- magnesium cadmium zinc telluride (MgCd2Zn5Te8) in P3m1, trigonal: MS2 computed lowest direct bandgap 1.156 eV